DFT results

With DFT (r2SCAN), we obtain for N on Si's site at the C core of the basal 30° Shockley partial in SiC [P63mc] (4H polytype, Burgers vector 1/3⟨1-100⟩, line along ⟨11-20⟩, glide plane (0001), core structure: glide set, with its core atoms paired along the line, one defect per 12.3 Å of line) a distance from N to its nearest atom (at the core, charge 0) of 1.51 Å, a Löwdin charge of N (at the core, charge 0) of -0.11 e, a Hirshfeld moment of N (at the core, charge 0) of 0.19 μB, a distance of its best site from the core's centre (charge 0) of 2.2 Å and an excess Voronoi volume of its best site in the clean core (charge 0) of -1.3 %. Calculations on N_Si at the 90° Shockley partial in cubic silicon [#227] (Burgers vector 1/6⟨112⟩, line along ⟨110⟩, glide plane (111), core structure: glide set, with the single-period reconstruction, one defect per 15.4 Å of line) with DFT (r2SCAN) yield a distance from N to its nearest atom (in the bulk, charge 0) of 1.84 Å, a Löwdin charge of N (in the bulk, charge 0) of -0.86 e, a Hirshfeld moment of N (in the bulk, charge 0) of 0.07 μB and a relaxation volume (in the bulk, charge 0) of -18.7 Å³.